DFT results

Q: What does PBEsol give for a Bi dopant on a Pb site (site 1 of 3) in triclinic PbSnSe2 [P1] (1-in-6 replacement)?
A: The substitution energy is 0.8 eV.

Q: What does r2SCAN+D3(BJ)-ATM+SOC give for a Br dopant on a S site in 2H-molybdenum disulfide ((0001)-oriented, in-plane biaxial strain of +0.75%, 1 of 16 sites doped)?
A: The substitution energy is 1.6 eV.

Q: What does PBE give for Bi substituting for P in Ba3Zn3P2TeO14 [P321] (1 in 4) (remark: doubtful)?
A: The substitution energy is 7.7 eV.

Q: What does PBE give for Mn substituting for Ni in CoNiGeSi3 [R3m] (1 in 4)?
A: The substitution energy is 0.9 eV.

Task: estimate the PET-OMat-S (machine-learned potential) result for a Ga dopant on a Ge site (site 1 of 2) in tetragonal HfZrGe2O8 [I-4] (1-in-4 replacement).
Answer: substitution energy 1.4 eV

Q: What does PBEsol give for a B dopant on a C site in rhombohedral Ti4CN3 [R-3m] (1-in-4 replacement)?
A: The substitution energy is 1.0 eV.

Q: What does PET-MAD-S 1.6 (machine-learned potential) give for Nb substituting for Ta in Ta3Pb [Pm-3n] (1 in 24)?
A: The substitution energy is -0.2 eV.

Q: What does LDA give for an Y dopant on a Zr site (site 1 of 2) in orthorhombic HfZr3O8 [Amm2] (1-in-6 replacement) (remark: doubtful: it includes the strain energy of another functional's geometry)?
A: The substitution energy is 2.1 eV.

Q: What does rev-vdW-DF2 give for a Br dopant on a Se site (site 3 of 4) in hexagonal NbW2MoSe8 [P-6m2] (1-in-24 replacement) (remark: doubtful: it includes the strain energy of another functional's geometry)?
A: The substitution energy is 0.9 eV.

Q: What does r2SCAN give for an O dopant on a N site (site 1 of 3) in rhombohedral ZrTi4N5 [R-3m] (1-in-20 replacement)?
A: The substitution energy is -1.7 eV.

Task: estimate the PBE result for a Bi dopant on a Te site in trigonal WMoS3Te [P3m1] (1-in-4 replacement) (remark: doubtful: it includes the strain energy of another functional's geometry).
Answer: substitution energy 1.2 eV

Task: estimate the SevenNet-l3i5 (machine-learned potential) result for a C dopant on a N site (site 3 of 8) in monoclinic SnGeSi4N8 [Pm] (1-in-16 replacement).
Answer: substitution energy 3.1 eV